Computed values

[DFT-r2SCAN] vanadium at the Σ9 (114)[1-10] symmetric tilt grain boundary in bcc molybdenum, substituting for Mo 2.9 Å from the boundary plane, one solute atom per 0.84 nm² (remark: this method missed its lab check): E_seg relative to a substitutional site in bulk Mo (negative if bound) = 0.07 eV